## Au (Fm-3m), Sc on Au's site at the 1/2⟨110⟩ 60° dislocation, Burgers vector 1/2⟨110⟩, line along ⟨110⟩, glide plane (111), one defect per 8.7 Å of line
DFT-PBEsol results
bulk value of the shortest Sc bond length: 2.86 angstrom
net charge on the scandium atom from Löwdin population analysis, in the bulk: 0.17 e